DFT results

With LAK on r2SCAN geometries, we obtain for an H atom (neighbours Zn at 1.78 Å (which has 3 O), In at 1.92 Å (5 O); nearest O at 2.59 and 2.71 Å) at an O vacancy holding one H (charge 0; as H on metal; the missing O was bonded to 1 In, 1 Ga and 2 Zn; nearest metals Ga at 2.0 Å, Zn at 2.2 Å, In at 2.3 Å, Zn at 2.4 Å and In at 3.5 Å) in amorphous InGaZnO4 (remark: not checked against measurements; a learned potential made the glass; it may ionize in a larger cell; this form is never the stable one in HSE06) an isotropic ¹H hyperfine coupling of 68.7 MHz, a principal ¹H hyperfine value (smallest in size) of 64.1 MHz, a principal ¹H hyperfine value (middle in size) of 64.9 MHz and a principal ¹H hyperfine value (largest in size) of 77.2 MHz.

With DFT-r2SCAN, we obtain for an H atom (neighbours Ga at 1.61 Å (which has 3 O); nearest O at 2.68 and 2.79 Å) at an O vacancy holding one H (charge 0; as H on metal; the missing O was bonded to 2 In and 1 Ga; nearest metals Ga at 2.1 Å, In at 2.4 Å, In at 2.8 Å, In at 3.2 Å and In at 3.5 Å) in amorphous oxide with a metal composition of In:Ga:Zn = 10:1:1 (remark: not checked against measurements; a learned potential made the glass; it may ionize in a larger cell; this form is never the stable one in HSE06) an isotropic ¹H hyperfine coupling of 29.7 MHz, a principal ¹H hyperfine value (smallest in size) of 28.1 MHz, a principal ¹H hyperfine value (middle in size) of 28.8 MHz and a principal ¹H hyperfine value (largest in size) of 32.2 MHz.

With DFT-r2SCAN, we obtain for an H atom (neighbours Ga at 1.57 Å (which has 4 O); nearest O at 2.45 and 2.49 Å) at an O vacancy with one H 2.9 Å away (charge 0; as H on metal; the missing O was bonded to 3 Ga; the metals nearest to the vacant site are Ga at 1.7 Å, Ga at 1.8 Å, Ga at 2.2 Å, Ga at 3.4 Å and Ga at 3.4 Å) in a-GaZnO (Ga:Zn = 5:1) (remark: not checked against measurements; a learned potential made the glass; this form is never the stable one in HSE06) an isotropic ¹H hyperfine coupling of 14.8 MHz, a principal ¹H hyperfine value (smallest in size) of 13.7 MHz, a principal ¹H hyperfine value (middle in size) of 13.8 MHz and a principal ¹H hyperfine value (largest in size) of 17.0 MHz.

Calculations on an H that isn't a hydroxyl's at an O vacancy holding one H (charge 0; with one electron trapped on metals) in a-InGaO (In:Ga = 1:2) with LAK on r2SCAN geometries (remark: not checked against measurements; a learned potential made the glass; such forms are almost never the stable ones; some sites may ionize in a larger cell; some sites have a separate and much higher structure than the next lower charge's) yield an isotropic ¹H hyperfine coupling (mean over 22 sites) of 46 MHz, an isotropic ¹H hyperfine coupling (lowest of 22 sites) of -7.0 MHz, an isotropic ¹H hyperfine coupling (highest of 22 sites) of 164 MHz, a scatter (1σ) of the isotropic ¹H hyperfine coupling (over 22 sites) of 52 MHz, an isotropic ¹H hyperfine coupling (mean over the 7 sites where it's bonded to 2 Ga) of 16 MHz and an isotropic ¹H hyperfine coupling (mean over the 3 sites where it's bonded to 2 In) of 77 MHz.

Calculations on an H atom (neighbours Zn at 1.59 Å (which has 3 O), Zn at 1.73 Å (4 O), Ga at 2.13 Å (3 O); nearest O at 2.43 and 2.59 Å) at an O vacancy with one H 2.3 Å away (charge 0; as H on metal; the missing O was bonded to 1 Ga and 2 Zn; the metals nearest to the vacant site are Ga at 1.7 Å, Zn at 1.8 Å, Zn at 2.2 Å, Zn at 2.6 Å and Ga at 3.2 Å) in amorphous In-Ga-Zn oxide (In:Ga:Zn = 1:3:6) with DFT-r2SCAN (remark: not checked against measurements; a learned potential made the glass; this form is never the stable one in HSE06) yield an isotropic ¹H hyperfine coupling of 216 MHz, a principal ¹H hyperfine value (smallest in size) of 212 MHz, a principal ¹H hyperfine value (middle in size) of 214 MHz and a principal ¹H hyperfine value (largest in size) of 222 MHz.

Calculations on an H that isn't a hydroxyl's at an O vacancy holding one H (charge 0; with one electron trapped on metals) in amorphous oxide with a metal composition of In:Ga:Zn = 3:1:1 with LAK on r2SCAN geometries (remark: not checked against measurements; a learned potential made the glass; such forms are almost never the stable ones; most sites may ionize in a larger cell; some sites aren't minima in HSE06; some sites have a separate and much higher structure than the next lower charge's) yield an isotropic ¹H hyperfine coupling (mean over 12 sites) of 85 MHz, an isotropic ¹H hyperfine coupling (lowest of 12 sites) of 23 MHz, an isotropic ¹H hyperfine coupling (highest of 12 sites) of 236 MHz, a scatter (1σ) of the isotropic ¹H hyperfine coupling (over 12 sites) of 56 MHz, an isotropic ¹H hyperfine coupling (mean over the 4 sites where it's bonded to 2 In) of 78 MHz and an isotropic ¹H hyperfine coupling (mean over the 5 sites where it's bonded to 1 In and 1 Zn) of 106 MHz.

With HSE06 on r2SCAN geometries, we obtain for an H atom (neighbours Ga at 1.66 Å (which has 3 O), Ga at 1.83 Å (3 O); nearest O at 2.61 and 2.65 Å) at an O vacancy holding one H (charge 0; as H on metal; the missing O was bonded to 3 Ga; nearest metals Ga at 1.6 Å, Ga at 2.0 Å, Ga at 2.1 Å, Zn at 3.2 Å and Zn at 3.3 Å) in a-GaZnO (Ga:Zn = 1:1) (remark: not checked against measurements; a learned potential made the glass; it may ionize in a larger cell; this form is never the stable one in HSE06) an isotropic ¹H hyperfine coupling of 114 MHz, a principal ¹H hyperfine value (smallest in size) of 100 MHz, a principal ¹H hyperfine value (middle in size) of 102 MHz and a principal ¹H hyperfine value (largest in size) of 140 MHz.

With HSE06 on r2SCAN geometries, we obtain for an H atom (neighbours Zn at 1.66 Å (which has 2 O), In at 1.79 Å (5 O); nearest O at 2.62 and 2.64 Å) at an O vacancy with one H 3.0 Å away (charge 0; as H on metal; the missing O was bonded to 2 In and 2 Zn; the metals nearest to the vacant site are In at 1.8 Å, Zn at 2.1 Å, Zn at 2.1 Å, Zn at 2.5 Å and Zn at 3.4 Å) in amorphous oxide with a metal composition of In:Ga:Zn = 2:1:3 (remark: not checked against measurements; a learned potential made the glass; the structure isn't a minimum in HSE06; this form is never the stable one in HSE06) an isotropic ¹H hyperfine coupling of 17.5 MHz, a principal ¹H hyperfine value (smallest in size) of 15.8 MHz, a principal ¹H hyperfine value (middle in size) of 16.2 MHz and a principal ¹H hyperfine value (largest in size) of 20.6 MHz.